According to DFT-PBEsol, V2Se3 in #11 has a heat of formation of -0.78 eV/atom.